Crystal  Symmetry  System  Functional  Remark  Result
Ti₂Si₅C₇  R3m, #160  -  PBEsol  -  C13 93.69 GPa; C33 418.1 GPa; C44 38.86 GPa; Poisson's ratio (Voigt–Reuss–Hill average) 0.311
MgSc2Fe  P4/mmm  (110) surface, 4.4 Å film  HSE06  -  WF 3.30 eV
InSiTe3  -  neutral In vacancy in a sheet, 30-atom cell, from the pure elements  LDA  doubtful: it includes the strain energy of another functional's geometry  formation energy E_f 3.14 eV
TaMnB4  P6/mmm  neutral B vacancy, 48-atom cell, from the pure elements  LDA  doubtful: it includes the strain energy of another functional's geometry  formation energy E_f 1.08 eV
SrAuP  I-4m2  -  r2SCAN  -  volume 23.3 Å³ per atom
TiNi₃Ge₂  P6₃/mmc, #194  substitutional tantalum on the titanium site, 1 in 6  HSE06  -  DOS near EF (about ±0.4 eV) 0.456 states/eV per atom
PdNiCu₄  P4/mmm, #123  -  WC  -  DOS near EF (about ±0.2 eV) 0.473 states/eV per atom
zinc blende GeC  F4̄3m, #216  -  PBEsol  -  θD^el 725.8 K